Simulation summary

Within r2SCAN+rVV10, pyrochlore Gd2Sn2O7(110) on top of tetragonal InGaAs2(100) [zincblende (110)] is found to have a work of separation of 0.56 J m-2, a shortest distance across the interface of 1.84 Å and an interface dipole Δ of -0.80 eV. Ir(111)/ZnGa2O4(001) was studied in r2SCAN+rVV10 with HSE06 band edges, where its Schottky barrier Φn equals 1.41 eV. orthorhombic YAlO3(001) on top of cubic TiN(100) was studied in r2SCAN+rVV10 (remark: this method missed its lab check), where its out-of-plane ε∞ of the film equals 3.94. WSeTe/MoxW1−xTe2 (x = 0.5) bilayer was studied in r2SCAN+rVV10 with HSE06 band edges, where its conduction-band edge of the top layer above that of the bottom layer equals 0.426 eV. the NbIr/AlN(10-10) contact was studied in r2SCAN with HSE06 band edges (remark: this method failed its lab check), where its Schottky barrier Φn equals 2.96 eV and its Schottky barrier Φp equals 2.65 eV. Fm-3m HoS(100) on P4/mmm Ca3BN3(110) was studied in r2SCAN+rVV10 with HSE06 band edges (remark: this method failed a lab check: a barrier's change between two metals on one substrate; 4f levels left out), where its Schottky barrier Φn equals -0.12 eV and its Schottky barrier Φp equals 1.42 eV. Within r2SCAN with HSE06's opening, the amorphous SiO2/largely crystalline HfO2 stack with an Sn–Ca oxide layer, 75% Sn and 25% Ca (remark: a learned potential made the glass) is found to have a calculated slab energy gap (Ec − Ev) of 3.555 eV. HfNI/MoxW1−xSe2 (x = 0.5) bilayer was studied in r2SCAN+rVV10, where its interlayer adhesion energy equals 16.42 meV/Å², its vertical distance between the layers equals 3.689 Å and its interface dipole Δ equals -0.086 eV. the 4H-SiC/a-Sr0.7Si0.3O1.3 interface was studied in r2SCAN with hybrid band edges (remark: a learned potential made the glass), where its hole tunneling barrier equals 2.015 eV. the amorphous SiO2/largely crystalline HfO2 stack with an Ce–Ga oxide layer, 50% Ce and 50% Ga was studied in r2SCAN meta-GGA (remark: a learned potential made the glass), where its ΔVT equals -0.253 V, its thickness added by the inserted layer equals 2.535 Å and its energy per cation relative to the crystalline oxide equals 0.415 eV. cubic NaF(100) on top of orthorhombic Cu2CdGeS4(110) was studied in r2SCAN+rVV10, where its work of separation equals 0.27 J m-2, its shortest distance across the interface equals 2.31 Å and its interface dipole Δ equals -1.15 eV. the Si/a-Ti0.8Ca0.2O1.8 interface was studied in dielectric-dependent PBE0 (remark: a learned potential made the glass; this method failed its lab check), where its calculated Eg (insulator) equals 4.924 eV.